We ran r2SCAN+rVV10 on the ligand transfer O* + POCl3 → O-POCl2* + Cl*, which hands Cl to a top Zn atom (originally bonded to 3 O) on bare wurtzite ZnO(10-10) (1.34 nm² cell) and found that its Bader charge of the reacting Zn atom at the transition state is 1.26 e, its Bader charge of the reacting O atom at the transition state is -1.23 e, its Bader charge of the reacting P atom at the transition state is 3.09 e and its Bader charge of the reacting Cl atom at the transition state is -0.56 e.